Calculated properties

r²SCAN+rVV10 gives In2SbHSe2 in P2_1/m, #11 (NM calculation) an E_form of -0.34 eV atom⁻¹.
When Mg3N2 (cubic, Ia-3) is measured, the formation enthalpy is -461 kJ/mol. r²SCAN+rVV10 gives anti-bixbyite magnesium nitride (NM calculation) an E_form of -0.96 eV atom⁻¹.
Measurements on HgS (P3221) find a formation enthalpy of -13.9 kcal/mol (cinnabar (red)). r²SCAN+D4 gives cinnabar (mercuric sulfide) an E_form of -0.25 eV atom⁻¹.
r²SCAN+U, scaled to measurement gives magnesium metagermanate ilmenite a r²SCAN+U emission energy Eem of Mn²⁺ of 1.80 eV.